{"formula": "an isolated pair of neutral Al and Ru atoms", "case": "lowest electronic state found, the interaction energy over the bare nuclei's repulsion", "xc": "scalar-relativistic r2SCAN", "remark": "not checked against measurements", "screening function φ(0.2 Å)": 0.253, "screening function φ(0.25 Å)": 0.194, "screening function φ(0.3 Å)": 0.152, "screening function φ(0.35 Å)": 0.123, "screening function φ(0.4 Å)": 0.101, "screening function φ(0.45 Å)": 0.0820}
{"formula": "gas-phase reaction BiCl2(OSiMe3) → BiCl2 + OSiMe3", "xc": "ωB97M(2)//PBE0-D3(BJ)", "remark": "not checked against measurements", "DH_298 (bond dissociation enthalpy) [kJ mol⁻¹]": 333.0}
{"formula": "hexafluorobutadiene adsorbed on α-quartz SiO2(0001) with 9.7 geminal silanols per nm²", "case": "adsorbed without dissociation, 0.70/nm²", "xc": "ωB97M-V//r2SCAN+rVV10", "remark": "the same calculation in r2SCAN+rVV10 missed its lab check", "adsorption energy (negative if bound) [eV]": -0.46}
{"formula": "wurtzite Al0.67Sc0.33N with Be on 12.5% of the cation sites and compensating vacancies on 4.17% of the N sites", "case": "stress-free, one quasi-random Al26Sc16Be6N46 cell, single domain", "xc": "GGA-PBEsol", "remark": "not checked against measurements", "piezoelectric tensor element e33 [C/m2]": 3.01, "piezoelectric tensor element e31 [C/m2]": -0.58, "piezoelectric tensor element e15 [C/m2]": -0.16, "substrate-clamped piezoelectric coefficient (e31,f) [C/m2]": -2.89}
{"formula": "bare Cu(111) versus amorphous SiO2 with 4.1 OH per nm²", "case": "initial uptake of tetraisopropoxohafnium after the inhibitor (dimethylamino)trimethylsilane (100 Pa; a layer with a one-molecule gap in each cell wherever it stays), precursor at 10 Pa", "xc": "transition-state theory on r2SCAN+rVV10 (no better than guessing on published processes)", "remark": "this method missed its lab check on sticking probabilities; first steps on ideal surfaces, not a film's selectivity; one patch of a glass that a learned potential made; the slab has a lower form; this approach missed its lab check on selectivity; uptake on Cu(111) may be too high; uptake on SiO2 is rough", "lg of the substrate-to-substrate uptake rate ratio, Cu(111) divided by SiO₂, T = 150 °C": 0.5, "lg of the substrate-to-substrate uptake rate ratio, Cu(111) divided by SiO₂, T = 250 °C": 2.0}
{"formula": "gas-phase dissociative ionization e⁻ + HfBr(NMe2) → Hf(NMe2) + Br⁺ + 2 e⁻", "xc": "r2SCAN-D4//ωB97X-D3(BJ)", "remark": "not checked against measurements; includes a large, rough spin-orbit shift; the spin-orbit correction may lower a closed shell slightly too much", "thermochemical threshold at 0 K [eV]": 16.48}
{"formula": "gas-phase DEA channel SnF₄(NH₃) + e⁻ → SnF₃(NH₃)⁻ (as loosely bound fragments) + F", "xc": "B2GP-PLYP-D3(BJ)//ωB97X-D3(BJ)", "remark": "not checked against measurements", "thermochemical threshold at 0 K [eV]": 1.16}
{"formula": "HF/β-Si₃N₄(0001) (adsorbed amount 5.3 nm⁻², surface groups before adsorption: 6.0 F/nm² and 6.0 NH/nm²)", "case": "reaction HF(g) → HF(surface, split or whole), periodic surface cell, 1.50 nm² in area", "xc": "r2SCAN+rVV10", "remark": "not checked against measurements; a rebuilt layer, which a real surface needn't reach", "average ΔE of reaction over the coverage range from zero to the present coverage [eV]": -1.01, "mean ΔE_rxn from 4.0 nm⁻² up to this coverage [eV]": -1.12}
{"formula": "m-ZrO₂ (-111) slab in vacuum (P21/c, 6 cation layers)", "case": "Al-doped in the first subsurface cation layer, 2 Al on Zr sites and 1 oxygen vacancy per 44 Å², unpassivated", "xc": "LDA on r2SCAN+rVV10 geometries", "remark": "the same calculation in r2SCAN+rVV10 missed its lab check; the doped film is only metastable with the dopants in the middle", "solute segregation energy E_segr from the film's mid-thickness (negative for favourable segregation) [eV per Al]": -0.526}
{"formula": "α-Al2O3", "sg": "R-3c", "case": "interstitial W", "xc": "r²SCAN", "remark": "the spin is unsure; a lower state may be missing; the guest may have taken a host atom's site", "number of unpaired electrons in the +5 charge state": 1, "number of unpaired electrons in the +4 charge state": 2, "number of unpaired electrons in the +3 charge state": 3, "W site-projected magnetic moment inside the PAW augmentation sphere, defect charge +5 [Bohr magnetons]": 0.84, "W site-projected magnetic moment inside the PAW augmentation sphere, defect charge +4 [Bohr magnetons]": 1.69, "W site-projected magnetic moment inside the PAW augmentation sphere, defect charge +3 [Bohr magnetons]": 2.51}
{"formula": "adsorbate-free Ru (0001) facet", "case": "O atom (bonded to C and Si, and to Ru of the surface) of intact adsorbed SiMe3(OMe), adsorbed at an areal density of 0.99/nm²", "xc": "r2SCAN on r2SCAN+rVV10 geometries", "Bader charge on O in the ground state [e]": -1.35, "QTAIM charge of O in the presence of the core hole, including the hole's charge [e]": -0.82, "core-hole-induced increase in the adsorbate's Bader electron count (overestimates CT)": 0.37}
{"formula": "H⁻ + AsHCl dissociation channel of isolated AsH₂Cl⁻", "xc": "ωB97M-V//ωB97X-D3(BJ)", "remark": "not checked against measurements", "ΔE of dissociation at 0 K [eV]": 3.02}